Computed values

Compound & Symmetry & Case & Functional & Remark & Result \\
\hline
Li$_3$Ag$_3$Sn$_2$ & Pmm2 & (001) biaxial strain, ε = -2% & DFT (PBE) & - & mean density of states in a window of roughly ±0.2 eV centred on E$_F$ 0.275 states/eV per atom; strain-induced change in total energy 3.947 meV atom⁻¹; average in-plane normal stress (+ tensile, − compressive) -1.766 GPa \\
AlNbO$_2$Se$_2$ & Cmmm & - & PW91 & - & mean density of states in a window of roughly ±0.2 eV centred on E$_F$ 0.394 states/eV per atom \\
LaFe$_3$Sn$_2$ & P6/mmm & lattice parameters set to LaRu$_3$Sn$_2$ values & WC & - & mean density of states in a window of roughly ±0.2 eV centred on E$_F$ 1.043 states/eV per atom; spin polarization near E$_F$ -21.10 %; maximum site-projected spin moment 2.429 μB \\
NaAgAs & P6$_3$/mmc & - & r2SCAN meta-GGA & doubtful & mean density of states in a window of roughly ±0.2 eV centred on E$_F$ 0.415 states/eV per atom \\